DFT results

| Formula | Case | Theory | Remark | Stable charge q for EV ≤ EF ≤ EC of Ge [e] |
|---|---|---|---|---|
| a Ge dangling bond (backed by three O) with Sb in place of the Ge near the interface of GeO2 on Ge(001) | 3.6 Å into the amorphous GeO2 from interface 2 | HISS | one site in one model; shallow levels aren't counted | 0.00 |